Computed values

ZrGeSi (131) surface (Cmcm) / GGA-PBEsol / vacuum work function 4.32 eV
ZrCu2Zn3 (P6/mmm), (11-20) surface / r2SCAN meta-GGA / vacuum work function 4.27 eV
La4BiAs3 (I4/mmm), (100) surface / r2SCAN+rVV10 / vacuum work function 3.92 eV
YRh$_{2}$ (21$\bar{3}$0) surface (P6$_{3}$/mmc) / r2SCAN meta-GGA / vacuum work function 3.61 eV
Hf2BN (R-3m), (01-18) surface / r2SCAN meta-GGA / vacuum work function 3.77 eV
W2AlB2 (Cmmm), (130) surface / r2SCAN meta-GGA / vacuum work function 4.86 eV
LiPt$_{5}$Cu$_{3}$ (2$\bar{1}$$\bar{1}$2) surface (P$\bar{3}$1m) / r2SCAN meta-GGA / vacuum work function 5.10 eV
Hf$_{3}$BO (101) surface (Pnma) / r2SCAN meta-GGA / vacuum work function 3.47 eV
Pt$_{2}$NiAl (221) surface (P4/mmm) / r2SCAN+rVV10 / vacuum work function 4.83 eV
W4C3O2 (R-3m), (11-20) surface / r2SCAN meta-GGA / vacuum work function 4.74 eV
Zr$_{3}$TiO (211) surface (Pm$\bar{3}$m) / r2SCAN+rVV10 / vacuum work function 3.68 eV
Cd$_{2}$Pb$_{3}$Bi (118) surface (I4$_{1}$/amd) / r2SCAN meta-GGA / vacuum work function 3.95 eV